a learned potential, quasi-harmonic to first order, on a structure that the potential relaxed and DFT didn't gives AsCu2 (Fm-3m) a mean linear thermal expansion at 300 K by a learned potential of 15.6 10⁻⁶/K, a mean linear thermal expansion from 300 to 1000 K by a learned potential of 16.2 10⁻⁶/K, a mean Grüneisen parameter at 300 K by a learned potential of 1.96, a thermal pressure coefficient at 300 K by a learned potential of 5.09 MPa/K, a thermal expansion along a at 300 K by a learned potential of 15.6 10⁻⁶/K and a thermal expansion along b at 300 K by a learned potential of 15.6 10⁻⁶/K.

vdW-DF3-opt2 gives ClZr (R-3m) a density of 4.73 g/cm³, an energy above competing phases of -29 meV/atom and a states at Fermi level of 0.27 per eV per atom.

isotropic Eliashberg theory in r²SCAN gives B4MoSc (Immm) a superconducting temperature by isotropic Eliashberg theory of 1.5 K.

r²SCAN+rVV10 gives Bi2ILiSr (P4/nmm) a share of sunlight that a flat surface absorbs of 35 %, a plasmonic quality −ε1/ε2 at 633 nm of 3.69, a reflectance at 633 nm of 69 %, a transmittance of daylight through a film 10 nm thick of 81 % and a contrast of the reflectance between polarisations at 633 nm of 70 points.